Calculated properties

[DFT-r2SCAN] GaAs (space group F-43m), ordered alloy with Mg on 1 of 8 Ga sites, neutral Ga7MgAs8 cell of symmetry F-43m, in tension along [111], other stresses relaxed: length of the most stretched Ga–As bond at 12.5% tensile strain = 2.785 Å, length of the most stretched Ga–As bond at 14.4% tensile strain = 2.905 Å, length of the most stretched Ga–As bond at 15% tensile strain = 2.962 Å, length of the most stretched Ga–As bond at 15.6% tensile strain = 3.009 Å, length of the most stretched Ga–As bond at 16.2% tensile strain = 3.157 Å, length of the most stretched Ga–As bond at 17.5% tensile strain = 3.499 Å